Calculated properties

Compound & Functional & Remark & Reaction threshold energy from thermochemistry at 0 K [eV] \\
\hline
gas-phase dissociative electron attachment e⁻ + SnH3(NHtBu) → SnH3⁻ + NHtBu & B2GP-PLYP-D3(BJ)//ωB97X-D3(BJ) & not checked against measurements & 1.10 \\